Calculations on an Al_Hf center in HfO2 (Pca21) (charge +1, spin 1, about C1 symmetry, nucleus: O with 3 Hf at 2.02 to 2.20 Å, 2.65 Å from the atom with the most spin) with DD-PBE0 on HSE06 geometries (remark: a lower, rearranged state exists; the electron may be partly the host's own) yield an isotropic hyperfine interaction with the oxygen-17 nucleus of -4.20 MHz, an anisotropic ¹⁷O hyperfine coupling constant b (A∥ = a + 2b) of -5.23 MHz, an electric quadrupole interaction constant eQV_zz/h of O-17 of 1.89 MHz and an integrated spin magnetization in the atom's Voronoi volume of 0.060 electrons.